DFT results

[r2SCAN] trigonal ZnPt2O6 in P-31m: 11 component of the elastic stiffness tensor in Voigt notation = 302 GPa, 12 component of the elastic stiffness tensor in Voigt notation = 147 GPa, 13 component of the elastic stiffness tensor in Voigt notation = 113 GPa, 33 component of the elastic stiffness tensor in Voigt notation = 156 GPa, 44 component of the elastic stiffness tensor in Voigt notation = 49.9 GPa, 15 component of the elastic stiffness tensor in Voigt notation = -29.4 GPa
[r2SCAN+rVV10] triclinic C16H18N2O9 in P1: 24 component of the elastic stiffness tensor in Voigt notation = -3.8 GPa, 25 component of the elastic stiffness tensor in Voigt notation = 2.7 GPa, 26 component of the elastic stiffness tensor in Voigt notation = -9.1 GPa, 34 component of the elastic stiffness tensor in Voigt notation = -2.0 GPa, 35 component of the elastic stiffness tensor in Voigt notation = -0.4 GPa, 36 component of the elastic stiffness tensor in Voigt notation = -1.7 GPa
[r2SCAN] C15 ScAl2 in Fd-3m: 11 component of the elastic stiffness tensor in Voigt notation = 208 GPa, 12 component of the elastic stiffness tensor in Voigt notation = 38.8 GPa, 44 component of the elastic stiffness tensor in Voigt notation = 75.6 GPa
[r2SCAN] tetragonal FeNi12Sn3 in P4/mmm: 11 component of the elastic stiffness tensor in Voigt notation = 279 GPa, 12 component of the elastic stiffness tensor in Voigt notation = 147 GPa, 13 component of the elastic stiffness tensor in Voigt notation = 148 GPa, 33 component of the elastic stiffness tensor in Voigt notation = 271 GPa, 44 component of the elastic stiffness tensor in Voigt notation = 114 GPa, 66 component of the elastic stiffness tensor in Voigt notation = 114 GPa
[r2SCAN] hexagonal Sc5MgAl3 in P63/mcm: 11 component of the elastic stiffness tensor in Voigt notation = 149 GPa, 12 component of the elastic stiffness tensor in Voigt notation = 50.6 GPa, 13 component of the elastic stiffness tensor in Voigt notation = 22.4 GPa, 33 component of the elastic stiffness tensor in Voigt notation = 152 GPa, 44 component of the elastic stiffness tensor in Voigt notation = 50.0 GPa
[r2SCAN] tetragonal HfZn8 in I4/mmm (remark: elastically unstable): 11 component of the elastic stiffness tensor in Voigt notation = 111 GPa, 12 component of the elastic stiffness tensor in Voigt notation = 117 GPa, 13 component of the elastic stiffness tensor in Voigt notation = 76.2 GPa, 33 component of the elastic stiffness tensor in Voigt notation = 153 GPa, 44 component of the elastic stiffness tensor in Voigt notation = 53.9 GPa, 66 component of the elastic stiffness tensor in Voigt notation = 40.4 GPa
[r2SCAN] cubic MnNiPtGa in F-43m (remark: elastically unstable): 11 component of the elastic stiffness tensor in Voigt notation = 91.7 GPa, 12 component of the elastic stiffness tensor in Voigt notation = 217 GPa, 44 component of the elastic stiffness tensor in Voigt notation = 89.6 GPa
[r2SCAN] orthorhombic LaAuSi2 in Cmcm: 44 component of the elastic stiffness tensor in Voigt notation = 57.0 GPa, 55 component of the elastic stiffness tensor in Voigt notation = 45.0 GPa, 66 component of the elastic stiffness tensor in Voigt notation = 72.3 GPa
[r2SCAN] hexagonal Ba5In3Ga2Sn in P-6m2: 11 component of the elastic stiffness tensor in Voigt notation = 55.2 GPa, 12 component of the elastic stiffness tensor in Voigt notation = 19.5 GPa, 13 component of the elastic stiffness tensor in Voigt notation = 15.8 GPa, 33 component of the elastic stiffness tensor in Voigt notation = 69.6 GPa, 44 component of the elastic stiffness tensor in Voigt notation = 17.3 GPa
[r2SCAN] orthorhombic Mg2InSn3 in Cmmm: 44 component of the elastic stiffness tensor in Voigt notation = 0.5 GPa, 55 component of the elastic stiffness tensor in Voigt notation = 23.2 GPa, 66 component of the elastic stiffness tensor in Voigt notation = -0.4 GPa
[r2SCAN] orthorhombic Sc2TiCo3 in Cmmm: 11 component of the elastic stiffness tensor in Voigt notation = 220 GPa, 12 component of the elastic stiffness tensor in Voigt notation = 74.0 GPa, 13 component of the elastic stiffness tensor in Voigt notation = 61.5 GPa, 22 component of the elastic stiffness tensor in Voigt notation = 217 GPa, 23 component of the elastic stiffness tensor in Voigt notation = 65.7 GPa, 33 component of the elastic stiffness tensor in Voigt notation = 227 GPa
[r2SCAN+rVV10] C14H16N2O2S in P-1: 24 component of the elastic stiffness tensor in Voigt notation = 10.6 GPa, 25 component of the elastic stiffness tensor in Voigt notation = 0.0 GPa, 26 component of the elastic stiffness tensor in Voigt notation = 0.5 GPa, 34 component of the elastic stiffness tensor in Voigt notation = -1.4 GPa, 35 component of the elastic stiffness tensor in Voigt notation = 1.2 GPa, 36 component of the elastic stiffness tensor in Voigt notation = 0.0 GPa
[r2SCAN] cubic Ti6IrPd in Pm-3: 11 component of the elastic stiffness tensor in Voigt notation = 259 GPa, 12 component of the elastic stiffness tensor in Voigt notation = 108 GPa, 44 component of the elastic stiffness tensor in Voigt notation = 37.9 GPa
[r2SCAN] tetragonal Zr3AuZn2 in P4/mmm: 11 component of the elastic stiffness tensor in Voigt notation = 144 GPa, 12 component of the elastic stiffness tensor in Voigt notation = 104 GPa, 13 component of the elastic stiffness tensor in Voigt notation = 116 GPa, 33 component of the elastic stiffness tensor in Voigt notation = 143 GPa, 44 component of the elastic stiffness tensor in Voigt notation = 59.4 GPa, 66 component of the elastic stiffness tensor in Voigt notation = 49.7 GPa
[r2SCAN+rVV10] triclinic C18H20CuN2O4 in P-1: 45 component of the elastic stiffness tensor in Voigt notation = -0.1 GPa, 46 component of the elastic stiffness tensor in Voigt notation = -3.2 GPa, 56 component of the elastic stiffness tensor in Voigt notation = 1.0 GPa
[r2SCAN] tetragonal Ni9Pt2Cu in P4/mmm: 11 component of the elastic stiffness tensor in Voigt notation = 303 GPa, 12 component of the elastic stiffness tensor in Voigt notation = 172 GPa, 13 component of the elastic stiffness tensor in Voigt notation = 176 GPa, 33 component of the elastic stiffness tensor in Voigt notation = 292 GPa, 44 component of the elastic stiffness tensor in Voigt notation = 127 GPa, 66 component of the elastic stiffness tensor in Voigt notation = 126 GPa
[r2SCAN+rVV10] triclinic Sb3SeS3 in P-1: 24 component of the elastic stiffness tensor in Voigt notation = -4.4 GPa, 25 component of the elastic stiffness tensor in Voigt notation = -1.6 GPa, 26 component of the elastic stiffness tensor in Voigt notation = 3.2 GPa, 34 component of the elastic stiffness tensor in Voigt notation = -3.0 GPa, 35 component of the elastic stiffness tensor in Voigt notation = -2.2 GPa, 36 component of the elastic stiffness tensor in Voigt notation = 5.1 GPa
[r2SCAN] SrAuZn2Ga in I4mm: 11 component of the elastic stiffness tensor in Voigt notation = 112 GPa, 12 component of the elastic stiffness tensor in Voigt notation = 26.9 GPa, 13 component of the elastic stiffness tensor in Voigt notation = 61.5 GPa, 33 component of the elastic stiffness tensor in Voigt notation = 91.4 GPa, 44 component of the elastic stiffness tensor in Voigt notation = 28.9 GPa, 66 component of the elastic stiffness tensor in Voigt notation = 16.0 GPa
[r2SCAN] monoclinic Sr2Fe2P2N in C2/m: 46 component of the elastic stiffness tensor in Voigt notation = 5.0 GPa
[r2SCAN] Zr4Ir3Pd in Pm: 11 component of the elastic stiffness tensor in Voigt notation = 238 GPa, 12 component of the elastic stiffness tensor in Voigt notation = 163 GPa, 13 component of the elastic stiffness tensor in Voigt notation = 153 GPa, 22 component of the elastic stiffness tensor in Voigt notation = 273 GPa, 23 component of the elastic stiffness tensor in Voigt notation = 152 GPa, 33 component of the elastic stiffness tensor in Voigt notation = 158 GPa
[r2SCAN+rVV10] La6IrS5 in C2/m: 46 component of the elastic stiffness tensor in Voigt notation = 9.9 GPa
[r2SCAN] monoclinic Pd2ZnAl6 in C2/m: 46 component of the elastic stiffness tensor in Voigt notation = -24.8 GPa
[r2SCAN+rVV10] C10H8CoN8O2 in P-1: 11 component of the elastic stiffness tensor in Voigt notation = 20.5 GPa, 12 component of the elastic stiffness tensor in Voigt notation = 19.1 GPa, 13 component of the elastic stiffness tensor in Voigt notation = 15.9 GPa, 22 component of the elastic stiffness tensor in Voigt notation = 55.7 GPa, 23 component of the elastic stiffness tensor in Voigt notation = 25.4 GPa, 33 component of the elastic stiffness tensor in Voigt notation = 44.6 GPa
[r2SCAN] monoclinic Ga2Al2GeO8 in C2/m: 44 component of the elastic stiffness tensor in Voigt notation = 84.3 GPa, 55 component of the elastic stiffness tensor in Voigt notation = 79.0 GPa, 66 component of the elastic stiffness tensor in Voigt notation = 111 GPa, 15 component of the elastic stiffness tensor in Voigt notation = -17.5 GPa, 25 component of the elastic stiffness tensor in Voigt notation = -8.3 GPa, 35 component of the elastic stiffness tensor in Voigt notation = -15.7 GPa
[r2SCAN] monoclinic HfTi5C3 in C2/m: 46 component of the elastic stiffness tensor in Voigt notation = 6.8 GPa
[r2SCAN] tetragonal CuHg2BS4 in I-4: 11 component of the elastic stiffness tensor in Voigt notation = 113 GPa, 12 component of the elastic stiffness tensor in Voigt notation = 69.5 GPa, 13 component of the elastic stiffness tensor in Voigt notation = 67.4 GPa, 33 component of the elastic stiffness tensor in Voigt notation = 96.1 GPa, 44 component of the elastic stiffness tensor in Voigt notation = 39.4 GPa, 66 component of the elastic stiffness tensor in Voigt notation = 39.6 GPa
[r2SCAN+rVV10] C4H2O4Pb in P21/c: 11 component of the elastic stiffness tensor in Voigt notation = 32.0 GPa, 12 component of the elastic stiffness tensor in Voigt notation = 11.3 GPa, 13 component of the elastic stiffness tensor in Voigt notation = 18.6 GPa, 22 component of the elastic stiffness tensor in Voigt notation = 40.9 GPa, 23 component of the elastic stiffness tensor in Voigt notation = 12.7 GPa, 33 component of the elastic stiffness tensor in Voigt notation = 38.4 GPa
[r2SCAN] tetragonal SrPd2AuGe in P4/nmm: 11 component of the elastic stiffness tensor in Voigt notation = 137 GPa, 12 component of the elastic stiffness tensor in Voigt notation = 51.8 GPa, 13 component of the elastic stiffness tensor in Voigt notation = 83.5 GPa, 33 component of the elastic stiffness tensor in Voigt notation = 159 GPa, 44 component of the elastic stiffness tensor in Voigt notation = 47.6 GPa, 66 component of the elastic stiffness tensor in Voigt notation = 42.3 GPa
[r2SCAN] monoclinic Ti2Mo in C2/m: 46 component of the elastic stiffness tensor in Voigt notation = -11.2 GPa
[r2SCAN] monoclinic PdPt2B2 in Cc: 11 component of the elastic stiffness tensor in Voigt notation = 281 GPa, 12 component of the elastic stiffness tensor in Voigt notation = 191 GPa, 13 component of the elastic stiffness tensor in Voigt notation = 172 GPa, 22 component of the elastic stiffness tensor in Voigt notation = 336 GPa, 23 component of the elastic stiffness tensor in Voigt notation = 210 GPa, 33 component of the elastic stiffness tensor in Voigt notation = 372 GPa
[r2SCAN+rVV10] C3H9AlCl2OSi in P21/c: 46 component of the elastic stiffness tensor in Voigt notation = -0.2 GPa
[r2SCAN+U] triclinic Y4CoCr3O12 in P-1: 11 component of the elastic stiffness tensor in Voigt notation = 318 GPa, 12 component of the elastic stiffness tensor in Voigt notation = 164 GPa, 13 component of the elastic stiffness tensor in Voigt notation = 124 GPa, 22 component of the elastic stiffness tensor in Voigt notation = 329 GPa, 23 component of the elastic stiffness tensor in Voigt notation = 132 GPa, 33 component of the elastic stiffness tensor in Voigt notation = 355 GPa